First-principles data

- HfTi7Si8 (Pm), neutral Ti vacancy (site 1 of 7), 32-atom cell, from the pure elements: PET-OMat-S (machine-learned potential) formation energy 3.12 eV
- Al2NP (P3m1), neutral O interstitial, under -2% of biaxial strain in the (0001) plane (on the ordered crystal's own axes), 36-atom cell, from the pure elements: PW91 (remark: doubtful: it includes the strain energy of another functional's geometry) formation energy -1.50 eV
- boron nitride (BN), neutral N vacancy (V_N) in a sheet, in-plane biaxial strain ε = +1.6%, 32-atom cell, N-rich limit: PBEsol formation energy 8.32 eV
- rutile germanium dioxide, neutral Ge vacancy (V_Ge), supercell of 24 atoms, under germanium-rich conditions: PBE (remark: doubtful: it includes the strain energy of another functional's geometry) formation energy 11.07 eV
- orthorhombic S4 Sn1 Sr2 (Ama2), neutral Sr vacancy (V_Sr) (7-fold site), 28-atom simulation cell, with respect to the elemental phases: MS2 (remark: doubtful: it includes the strain energy of another functional's geometry) formation energy 6.30 eV
- In2AlP2As (Imm2), neutral Al vacancy, 30-atom cell, from the pure elements: r2SCAN formation energy 5.10 eV
- tetragonal ordered Fe2Sb0.5As0.5 (P4mm), neutral antisite Sb on the As sublattice (Sb_As), 24-atom simulation cell, with respect to the elemental phases: PBEsol formation energy 0.43 eV
- trigonal ordered Ga0.5Al0.5N (P3m1), neutral Ga interstitial (Ga_i), 36-atom simulation cell, with respect to the elemental phases: PBE formation energy 8.82 eV
- trigonal ordered Mg0.5Zn0.5Se (P3m1), neutral Se vacancy (V_Se) (next to 1 Mg and 3 Zn), 36-atom simulation cell, with respect to the elemental phases: PBE formation energy 3.62 eV
- tetragonal silicon (Si) (I41/amd), neutral vacancy (V_Si), 32-atom supercell at +1% equibiaxial strain parallel to (001), pure elements as reservoirs: MACE-MPA-0 (machine-learned potential) formation energy 2.63 eV; vs lab value: Si (Fd-3m): vacancy formation energy = 3.95 eV (single crystal, from unified metal diffusion and crystal growth defect data)
- SnSi3 (R3m), neutral Sn vacancy, 28-atom cell, Sn-rich: PET-OMat-S (machine-learned potential) formation energy 2.24 eV
- trigonal ordered Mg0.25Zn0.75O (P3m1), neutral antisite Zn on the Mg sublattice (Zn_Mg), 32-atom simulation cell, with respect to the elemental phases: BLYP (remark: doubtful: it includes the strain energy of another functional's geometry) formation energy 2.77 eV
- rhombohedral ordered Ga0.5Al1.5O3 (R3), neutral H at an interstitial site (H_i), 40-atom simulation cell, with respect to the elemental phases: MACE-MPA-0 (machine-learned potential) formation energy 1.31 eV
- monoclinic Al2 Ga2 O8 Sn1 (C2/m), neutral Ga vacancy (V_Ga), 39-atom simulation cell, with respect to the elemental phases: r2SCAN formation energy 10.47 eV
- chalcopyrite MgSiN2 (I-42d), neutral N vacancy, 32-atom cell, from the pure elements: PBE+D4 (remark: doubtful: it includes the strain energy of another functional's geometry) formation energy 5.54 eV
- rhombohedral Cd1 Hg1 S1 Se1 (R3m), neutral Cd interstitial (Cd_i), 28-atom simulation cell, with respect to the elemental phases: PET-MAD-S 1.6 (machine-learned potential) formation energy 1.19 eV
- AuBe (P213), neutral Be-on-Au antisite, 32-atom cell, Be-rich: PET-MAD-S 1.6 (machine-learned potential) formation energy 0.66 eV
- Li2VAlO4 (Pmmn), neutral Li-on-V antisite, 32-atom cell, from the pure elements: WC (remark: doubtful: it includes the strain energy of another functional's geometry) formation energy -1.78 eV
- Ta3NbC4 (Cmmm), neutral Nb-on-Ta antisite (site 1 of 2), 32-atom cell, from the pure elements: PBEsol formation energy 0.08 eV
- trigonal Ge2 Sb1 Sc1 Te5 (P3m1), neutral antisite Sb on the Ge sublattice (Sb_Ge) (site 2 of 2), 36-atom simulation cell, with respect to the elemental phases: SevenNet-0 (machine-learned potential) (remark: doubtful: it includes the strain energy of another functional's geometry) formation energy 0.23 eV
- hexagonal chromium disilicide, neutral Cr vacancy (V_Cr), supercell of 27 atoms, under chromium-rich conditions: LAK (remark: doubtful: it includes the strain energy of another functional's geometry) formation energy 2.63 eV
- In2Ga3AlAs6 (Pm), neutral As-on-In antisite (site 1 of 2), 24-atom cell, from the pure elements: optB88-vdW (remark: doubtful: it includes the strain energy of another functional's geometry) formation energy 1.43 eV
- cubic Co2 Fe1 Si1 (Fm-3m), neutral antisite Si on the Fe sublattice (Si_Fe), 32-atom simulation cell, with respect to the elemental phases: PBEsol formation energy -0.62 eV
- rhombohedral ordered Ge0.2Si0.8 (R3m), neutral Ge vacancy (V_Ge) (site 1 of 2), supercell of 30 atoms, under silicon-rich conditions: LDA (remark: doubtful: it includes the strain energy of another functional's geometry) formation energy 3.98 eV